DFT results

We ran r2SCAN on RbMnO₂(010) (space group P1̄) and found that its VBM depth below vacuum is 2.43 eV.

We ran r2SCAN on BaTe₃O₇(011) (space group P2₁/c) and found that its VBM depth below vacuum is 5.75 eV.

When ZnGaAsS(112̄0) (space group R3m) is calculated with r2SCAN, the VBM depth below vacuum is 5.53 eV.

When Tl₂HfTe₃(001) (space group P2₁/m) is calculated with r2SCAN, the VBM depth below vacuum is 3.95 eV.